Simulation summary

With HSE06, we obtain for the Ca-Li pair (Ca_Al–Li_Al) in AlN (charge -2, spin 1/2, about Cs symmetry, nucleus: Al with 4 N at 1.86 to 1.90 Å, 4.5 Å from the atom with the most spin, mean of 2 alike) (remark: the isotropic part lacks core polarization) a principal ²⁷Al hyperfine coupling of smallest magnitude of 1.98 MHz, a ²⁷Al principal hyperfine constant Aii (middle in magnitude) of 2.01 MHz and a principal ²⁷Al hyperfine coupling of largest magnitude of 5.17 MHz.

Calculations on the Ga-Cu pair (Ga_Al–Cu_i) in corundum (Al2O3) (charge 0, spin 1/2, about C3 symmetry, nucleus: Al with 6 O at 1.84 to 1.99 Å, 3.35 Å from the atom with the most spin, mean of 3 alike) with HSE06 (remark: this charge is never the stable one; the isotropic part lacks core polarization) yield a principal ²⁷Al hyperfine coupling of smallest magnitude of 3.71 MHz, a ²⁷Al principal hyperfine constant Aii (middle in magnitude) of 4.06 MHz and a principal ²⁷Al hyperfine coupling of largest magnitude of 4.88 MHz.

With HSE06, we obtain for the Al-Ta pair (Al_Zr–Ta_Zr) in monoclinic ZrO2 (charge -1, spin 1/2, about C1 symmetry, nucleus: Al with 6 O at 1.86 to 2.12 Å, part of the defect, 3.77 Å from the atom with the most spin) (remark: the isotropic part lacks core polarization) a principal ²⁷Al hyperfine coupling of smallest magnitude of 2.47 MHz, a ²⁷Al principal hyperfine constant Aii (middle in magnitude) of 2.51 MHz and a principal ²⁷Al hyperfine coupling of largest magnitude of 3.76 MHz.

With HSE06, we obtain for the Al-Al pair (Al_Si–Al_Si) in ZrSiO4 (space group I41/amd) (charge -1, spin 1/2, about Cs symmetry, nucleus: Al with 4 O at 1.70 to 1.81 Å, part of the defect, 1.81 Å from the atom with the most spin) (remark: this charge is never the stable one; the isotropic part lacks core polarization) a principal ²⁷Al hyperfine coupling of smallest magnitude of -18.7 MHz, a ²⁷Al principal hyperfine constant Aii (middle in magnitude) of -22.6 MHz and a principal ²⁷Al hyperfine coupling of largest magnitude of -23.4 MHz.

With HSE06, we obtain for the Al-H pair (Al_Y–H_i) in cubic Y2O3 (space group Ia-3) (charge +2, spin 1/2, on the Y site with 6 O at a mean 2.28 Å, about C1 symmetry, nucleus: Al with 4 O at 1.80 to 1.82 Å, part of the defect, 3.09 Å from the atom with the most spin) (remark: the isotropic part lacks core polarization) a principal ²⁷Al hyperfine coupling of smallest magnitude of -3.15 MHz, a ²⁷Al principal hyperfine constant Aii (middle in magnitude) of -4.19 MHz and a principal ²⁷Al hyperfine coupling of largest magnitude of -4.53 MHz.

With HSE06, we obtain for the Al-Zn pair (Al_In–Zn_In) in bixbyite In2O3 (space group Ia-3) (charge 0, spin 1/2, on the In site with 6 O at a mean 2.18 Å and the In site with 6 O at a mean 2.19 Å, about C1 symmetry, nucleus: Al with 6 O at 1.91 to 2.02 Å, part of the defect, 1.99 Å from the atom with the most spin) (remark: a lower, rearranged state exists; the isotropic part lacks core polarization) a principal ²⁷Al hyperfine coupling of smallest magnitude of -17.6 MHz, a ²⁷Al principal hyperfine constant Aii (middle in magnitude) of -20.1 MHz and a principal ²⁷Al hyperfine coupling of largest magnitude of -20.3 MHz.

Calculations on Al at the Ge position in alpha-quartz GeO2 (charge 0, spin 1/2, about C1 symmetry, nucleus: Al with 4 O at 1.70 to 1.87 Å, part of the defect, 1.87 Å from the atom with the most spin) with HSE06 (remark: HSE06, which gave the structure, may spread the hole too far; the isotropic part lacks core polarization) yield a principal ²⁷Al hyperfine coupling of smallest magnitude of -22.1 MHz, a ²⁷Al principal hyperfine constant Aii (middle in magnitude) of -24.6 MHz and a principal ²⁷Al hyperfine coupling of largest magnitude of -25.1 MHz.